Calculated properties

nitrided SiO2 on the polar faces of 4H-SiC, interstitial H (charge +1; 1.5 Å into the amorphous SiO2 from the interface at the Si face (0001) of 4H-SiC; nearest its centre are H at 0.0 Å, C at 1.1 Å and H at 1.7 Å) in a stack / PBEsol on HSE06 geometries (remark: atoms' shifts narrowly missed their lab check; one small model of the interface; includes a wider rearrangement of the stack; atoms move off their sites) / defect-induced Si 2p core-level binding-energy shift without final-state effects, for an individual atom 3.2 Å from the defect centre: 1.34 eV / defect-induced O 1s core-level binding-energy shift without final-state effects, for an individual atom 3.2 Å from the defect centre: 0.20 eV / defect-induced O 1s core-level binding-energy shift without final-state effects, for an individual atom 3.6 Å from the defect centre: 0.28 eV / defect-induced ΔE$_B$(O 1s) (initial state, one atom 3.7 Å from the defect center, 3rd highest of 3 distinct values there): 0.24 eV / change in O 1s binding energy on introducing the defect (initial-state model, single-atom value, 2nd highest among 3 kinds of site 3.7 Å from the defect centre): 0.33 eV / defect-induced O 1s core-level binding energy shift (initial-state approximation, single atom at 3.7 Å from the defect centre, highest-valued of 3 groups there): 0.39 eV
bare (010) surface of β-Ga$_2$O$_3$, reaction GaCl3* + DME(g) → GaCl3(DME)* (DME = 1,2-dimethoxyethane) at a top Ga atom (originally bonded to 3 O), 1.37 nm² surface cell / HSE06-D3(BJ)//r²SCAN+rVV10 (remark: not checked against measurements; a state may be metastable; the surface is metastable, as it has a lower form) / energy change on ligand uptake: -0.93 eV
β-Si3N4(0001) with 6.0 NH2 and 6.0 NH per nm², etch step (*N)2(*NH)Si(OCH3) + HCl(g) → (*N)2SiCl(OCH3)···*NH2 (HCl adding across the Si-N back bond (to *NH)), 1.50 nm² cell / HSE06-D3(BJ)//r²SCAN+rVV10 with a ωB97M-V cluster correction (remark: not checked against measurements; a proton is already shared or passed in the adsorbed state) / initial-state adsorption energy E$_{ad}$ (negative for binding): -0.98 eV
a 4-layer stack of MoSi2N4 in AbBcBbA BcCaCcB CaAbAaC BcCaCcB stacking, sites lettered from the bottom, anions in capitals / HSE06 on r²SCAN+rVV10 geometries (remark: not checked against measurements) / layer-projected weight of the conduction band minimum (CBM) on layer 1 from the bottom: 0.00 % / layer-projected weight of the conduction band minimum (CBM) on layer 2 from the bottom: 0.00 % / layer-projected weight of the conduction band minimum (CBM) on layer 3 from the bottom: 100 % / layer-projected weight of the conduction band minimum (CBM) on layer 4 from the bottom: 0.00 %
Mo$_3$Si (trimolybdenum silicide) in No. 223, Cr$_3$Si prototype, [110] tensile loading, all other stresses zero / r2SCAN / dilatation at 15% applied strain in tension: 6.4 % / dilatation at 17.5% applied strain in tension: 7.3 %
Ge(100)-(2×1), with one Cl on each dimer atom, surface Ge atom (bonded to Cl and 2 Ge, and to O of the adsorbate; 1.0 Å below the adsorbate-free surface's top heavy atom) beside reacted RuO4 (inserted into a surface bond), coverage 0.78 per nm² / HSE06 ΔSCF on r²SCAN+rVV10 geometries (remark: its lab check passed, but had no case like this; a 3p hole stands in for the 3d one; other products may be lower) / Ge 3d5/2 core ionization energy (relative to the vacuum level of the surface with no adsorbate, calibrated using one experimental peak): 35.98 eV / XPS chemical shift of Ge 3d5/2 from the substrate component: 0.61 eV
reaction of H$_3$O⁺(aq) with the SiO$_2$ model cluster Si(OH)$_2$F-OSi(OH)$_3$ that hydrolyzes the Si–O bond, cluster-continuum, 1 added explicit waters, etchant at 1 M, addition–elimination via an adduct / PBE0-D3(BJ)/SMD//B3LYP-D4 (remark: this method missed its lab check; the change with temperature is unreliable; with so few waters the barrier may be far off) / log10 k (Eyring, per bond, k in s⁻¹, 80 °C, 1 M etchant): -2.1 / log10 k (Eyring, per bond, k in s⁻¹, 160 °C, 1 M etchant): -1.1
N migration toward the interior of NiAl at its Al/Ni-terminated (110) facet, 4 N adatoms per cell (5.7 per nm²), the least tightly bound one going from its lowest-energy adsorbed state to its lowest-energy absorbed state up to 2.15 Å deep, the rest staying on the surface / RPBE on rescaled rev-vdW-DF2 geometries (remark: not checked against measurements) / overall activation energy (no ZPE): 1.58 eV
gaseous Cu(dmap)2, name: bis(1-dimethylamino-2-propoxo)copper / binary-encounter-Bethe (BEB) theory on G0W0 levels//ωB97X-D3(BJ) (remark: not checked against measurements) / k$_{iz}$ (Maxwellian, T$_e$ = 2 eV): 1.2e-15 m³/s / k$_{iz}$ (Maxwellian, T$_e$ = 3 eV): 8.3e-15 m³/s / k$_{iz}$ (Maxwellian, T$_e$ = 5 eV): 5.1e-14 m³/s / k$_{iz}$ (Maxwellian, T$_e$ = 10 eV): 2.6e-13 m³/s
diffusion of the pair of substitutional S and a vacancy on Si sites along the (112)[1-10] symmetric tilt grain boundary in C11b WSi2 / r2SCAN (remark: not checked against measurements) / ΔE$_m$ ([1$\bar{1}$0]): 2.32 eV / ΔE$_m$ ([11$\bar{1}$]): 3.21 eV / minimum migration barrier over directions, relative to the bulk value: 1.04 eV / migration barrier in the easiest direction minus the bulk's, plus the segregation energy: -1.18 eV
OH-terminated α-cristobalite SiO$_2$(101) bearing 4.9 single Si–OH groups per square nanometer, V atom (in C3H8O2V; bonded to 2 O and H, and to O of the surface) of the adsorbed product of the step O-VO(OiPr)2* → O-VHO(OiPr)* + Me2C=O (earlier: VO(OiPr)3 binds at O-H and loses OiPr as iPrOH), surface concentration Γ = 0.61 nm⁻² / PBEsol ΔSCF on r²SCAN+rVV10 geometries (remark: not checked against measurements; the product may have lower forms; less sure, as electrons probably drifted into a level that the hole pulls down; less sure for a transition metal in a compound) / core-level V 2p3/2 binding-energy shift (relative to V bonded to 4 O in gaseous VO(OiPr)3): 0.27 eV
Ti atom inserted into amorphous NbN, largest interstitial voids as initial sites, relaxed, arithmetic mean over sites / RPBE on r²SCAN geometries (remark: the same calculation in r2SCAN missed its lab check; a learned potential made the glass; some hops end in hardly any well; an estimate, as the glass settled further at some sites; the glass settled further at some sites; single hops understate the barrier to diffusion) / saddle-point energy of the lowest-barrier hop relative to bulk Ti: 0.22 eV
CHCCCHCCHO adsorbed on Ir(100) / rev-vdW-DF2 / minimum adsorbate–surface C–Ir distance: 2.04 Å / minimum adsorbate–surface O–Ir distance: 2.16 Å / length of the longest C-C bond within the adsorbed species: 1.44 Å / internal C-O bond length of the adsorbate: 1.35 Å
reaction Ni(CH3N(CH3)CH2C(CH3)O)(dmap)* → Ni(dmap)* + CH3N(CH3)CH2C(CH3)O* on Al-terminated Ni2Al3(10-11), dmap: 1-dimethylamino-2-propoxide / harmonic transition-state theory on r²SCAN+rVV10//rev-vdW-DF2 (remark: the same calculation in rev-vdW-DF2 missed its lab check on barriers; a bond is so stretched that an adsorbate may be little more than its pieces) / log₁₀ of the forward rate constant k$_f$ (s⁻¹) at 200 °C: 4.4 / log₁₀ of the forward rate constant k$_f$ (s⁻¹) at 300 °C: 6.1 / log₁₀ of the forward rate constant k$_f$ (s⁻¹) at 400 °C: 7.3
amorphous In-Ga-Zn oxide (In:Ga:Zn = 2:3:1), Ga atom (neighbours O at 1.88, 1.92, 1.94 and 2.00 Å; H at 1.61 Å; nearest metal Ga at 2.99 Å; 1.61 Å from the defect) at an O vacancy holding one H (charge -1; as H on metal; the missing O was bonded to 1 In, 2 Ga and 1 Zn; nearest metals In at 1.6 Å, Ga at 2.0 Å, Ga at 2.1 Å, Zn at 2.7 Å and Ga at 3.5 Å) / HSE06 on r²SCAN geometries (remark: such values missed their lab check; a learned potential made the glass; it may ionize in a larger cell; metals trap two of the electrons, and in HSE06 such forms are almost never as stable as charge +1) / quadrupole interaction constant C_Q of the ⁷¹Ga nucleus: 25.5 MHz / asymmetry η$_Q$ of the quadrupole coupling tensor: 0.87
bare a-Al$_2$O$_3$ surface, C atom (bonded to 3 H and C) of intact adsorbed EtSH, surface concentration Γ = 0.90 nm⁻² / r²SCAN+rVV10 (remark: one small patch, and a learned potential made the glass; at best metastable, as a reacted form is lower) / C–H bond length: 1.09 Å / bond distance R(C–C): 1.51 Å / height above the topmost non-hydrogen atom of the adsorbate-free surface: 1.6 Å
a single Sn adatom on bare MgO(100) / r²SCAN+rVV10 (remark: this method missed its lab check on barriers; a lower route may have been missed; assumes that the spin changes freely along the path) / lowest hopping diffusion barrier: 0.762 eV
the gas-phase protolysis Si(CH3)3(OCH3) + CH3OH → Si(CH3)2(OCH3)2 + CH4 / transition-state theory with Eckart tunneling on PBE0-D3(BJ)//ωB97X-D3(BJ) (remark: the same calculation in ωB97M-V missed its lab check on rates) / log10 of the high-pressure-limit rate constant (cm³ molecule⁻¹ s⁻¹) at 100 °C: -37.5 / log10 of the high-pressure-limit rate constant (cm³ molecule⁻¹ s⁻¹) at 200 °C: -32.7 / log10 of the high-pressure-limit rate constant (cm³ molecule⁻¹ s⁻¹) at 300 °C: -29.6 / log10 of the high-pressure-limit rate constant (cm³ molecule⁻¹ s⁻¹) at 400 °C: -27.4
nitrogen substituting for oxygen together with added hydrogen near the amorphous Al$_2$O$_3$/amorphous InGaZn$_4$O$_7$ interface, 0.3 angstroms inside the Al$_2$O$_3$ (amorphous) from interface 1 / HISS (remark: one site in one model; includes a wider rearrangement of the stack; not checked against measurements) / reaction energy for defect passivation using H$_2$ molecules as source or sink of atoms, Fermi level at the middle of the amorphous InGaZn$_4$O$_7$ band gap (exothermic negative): -2.28 eV
surface reaction RhCl(CO)$_2$_ads → Rh(CO)$_2$_ads + Cl_ads on Rh(111) with 15.9 × 10¹⁴ cm⁻² of preadsorbed Zn, surface cell area 1.01 nm² / harmonic transition-state theory on RPBE//rev-vdW-DF2 (remark: may be too fast, as any rise to the separated fragments isn't counted) / log10 of the probability of reaction per surface impingement from the gas at 300 °C: 0.0
the reaction iPr-dad* → CH3CH(CH3)NCHCHNC(CH3)CH3* + H* on Ni/Si-terminated NiSi(010) (axes b < a < c), iPr-dad: 1,4-diisopropyl-1,4-diazabutadiene / rev-vdW-DF2 / C-H separation at the saddle point for the dissociating bond: 1.68 Å / magnitude of the TS imaginary frequency with the slab atoms held fixed: 551 cm-1 / net charge on the adsorbate at the saddle point (Bader partitioning): -1.96 e / ZPVE correction to the forward barrier height: -0.21 eV
indium zinc oxide (amorphous, 1 In per 5 Zn), O atom (bonded to 4 Zn; 3.91 Å from the defect) at interstitial H (charge +1; as a hydroxyl; nearest metals Zn at 2.2 Å, Zn at 2.4 Å, Zn at 2.4 Å, Zn at 2.7 Å and In at 2.7 Å) / r2SCAN (remark: not checked against measurements; a learned potential made the glass; includes a lasting rearrangement of the glass; without the cell's charged background, about 0.2 eV higher per unit of positive charge; with the core hole its sign may differ) / initial-state O 1s binding energy relative to the average for oxygen in the defect-free film: 0.23 eV / initial-state ΔBE(O 1s) vs. the same atom without the defect: 0.34 eV
amorphous In-Ga-Zn-O (In:Ga:Zn = 4:1:1), O atom (bonded to 1 In, 1 Ga and 1 Zn; 3.85 Å from the defect) at an O vacancy (charge +2; the missing O was bonded to 2 In and 1 Ga; nearest metals In at 2.3 Å, Ga at 2.6 Å, In at 2.8 Å, Zn at 3.0 Å and In at 3.8 Å) / r2SCAN (remark: such values missed their lab check; a learned potential made the glass) / ¹⁷O NMR quadrupolar coupling parameter C_Q: 5.50 MHz / asymmetry η$_Q$ of the quadrupole coupling tensor: 0.30
amorphous In-Ga-Zn-O (In:Ga:Zn = 5:1:6), O atom (bonded to 1 In, 1 Ga and 1 Zn; to 2 In, 1 Ga and 1 Zn without the defect; 3.43 Å from the defect) at two interstitial H from a split H2 (charge 0; as one H on metal and a hydroxyl; the metals nearest to either H are Zn at 1.7 Å, Zn at 1.8 Å, In at 2.7 Å, Zn at 2.7 Å and Zn at 2.7 Å) / r2SCAN (remark: such values missed their lab check; a learned potential made the glass) / ¹⁷O NMR quadrupolar coupling parameter C_Q: 3.78 MHz / asymmetry η$_Q$ of the quadrupole coupling tensor: 0.55
outward diffusion of S at the Si-terminated MnP-type RhSi(011) surface, lattice parameters b < a < c, 1.3 S atoms per nm², most stable site 2.15–4.3 Å deep → most stable site 0–2.15 Å deep / rev-vdW-DF2 (remark: not checked against measurements; a whole plane shifted sideways, so it may depend on the slab's size; a lower route may have been missed; rough, as the saddle is mainly a motion of other atoms; the saddle leads to a state with a displaced host atom) / ZPE correction to E$_a$: -0.03 eV / rate prefactor ν at 300 °C: 9.3e+12 s⁻¹
clean GaN(10$\bar{1}$0) surface, ordered monolayer of the phosphonic acid C8H19O3P (R-PO(OH)2 → RPO3H* + H*, R = octyl, H* on a surface anion), 3.04 molecules per square nanometre, with 1 in the computational cell / r²SCAN+rVV10 on rev-vdW-DF2 geometries (remark: not checked against measurements; protons moved, so the layer isn't quite the equation's product) / monolayer formation energy per molecule from the uncoated substrate and the vapor (negative values favorable): -6.14 eV
amorphous In-Ga-Zn-O (In:Ga:Zn = 1:4:1), Zn atom (bonded to 5 O; 3.90 Å from the defect) at an O vacancy holding one H (charge +1; as H on metal; the missing O was bonded to 1 In, 2 Ga and 1 Zn; nearest metals Ga at 1.8 Å, Zn at 2.1 Å, Ga at 2.3 Å, In at 2.4 Å and Ga at 3.5 Å) / HSE06 on r²SCAN geometries (remark: such values missed their lab check; a learned potential made the glass) / C_Q(⁶⁷Zn): 25.9 MHz
polar orthorhombic (Pca21) HfO2 with Mg on 6.25% of the cation sites and Nb on 12.5% of the cation sites, stress-free, one quasi-random Hf26Nb4Mg2O64 cell, single domain, axis 1 the long one and 3 along the polarization as counted from fluorite / LDA (remark: not checked against measurements) / elastic stiffness coefficient c11 (Voigt notation): 396 GPa / elastic stiffness coefficient c22 (Voigt notation): 396 GPa / elastic stiffness coefficient c33 (Voigt notation): 386 GPa / elastic stiffness coefficient c23 (Voigt notation): 131 GPa / elastic stiffness coefficient c13 (Voigt notation): 119 GPa / elastic stiffness coefficient c12 (Voigt notation): 156 GPa
polar orthorhombic HfO$_2$ (space group 29) with a cation-site Ti fraction of 12.5%, (111) film with ε$_{xx}$ = ε$_{yy}$ = +2% in the film plane, one Hf$_{28}$Ti$_4$O$_{64}$ SQS supercell, homogeneous reversal, former spacer layers carrying the polarization afterwards and former polar layers acting as spacers / PBEsol (remark: not checked against measurements) / polarization switching barrier: 29.8 meV per formula unit / end-point energy difference of the switching path (final minus initial) at fixed dopant arrangement: -2.1 meV per formula unit / switched charge density along c divided by two (P$_s$): 42.5 μC/cm²
the reactant complex of the gas-phase protolysis RhF6 + CH3OH → Rh(CH3O)F5 + HF, quartet / ωB97X-D3(BJ) / entropy relative to the separated reactants at 298 K and 1 bar: -120.5 J/(mol K) / total Hirshfeld charge of the reactant 1 fragment: -0.42 e / α minus β electron population on the first reactant's atoms: 2.00
a-InGaZnO$_4$ surface at a coverage of 6.9 OH/nm², band of the bend of OH bonded to Ga and W (mixed with the W-F stretch of F bonded to W; the lower in wavenumber of 2 such; one mode per cell) at the reacting site after the step O-H* + WF6 → O-WF5* + HF, cell area 1.2 nm² / PBEsol (remark: not checked against measurements; one small patch, and a learned potential made the glass; the product may have lower forms) / per-cell infrared absorption intensity for light polarized normal to the surface: 50 km/mol
single adatom of Cr on a one-layer-thick WS$_2$ sheet / transition-state theory on rev-vdW-DF2 with r²SCAN+rVV10's prefactor (remark: the same calculation in r2SCAN+rVV10 missed its lab check on barriers; a closer site of lower spin may have been missed) / single-path hopping rate in the most favourable direction at 25 °C: 1.9e+09 s⁻¹ / single-path hopping rate in the most favourable direction at 100 °C: 9e+09 s⁻¹ / single-path hopping rate in the most favourable direction at 250 °C: 5.2e+10 s⁻¹ / single-path hopping rate in the most favourable direction at 400 °C: 1.4e+11 s⁻¹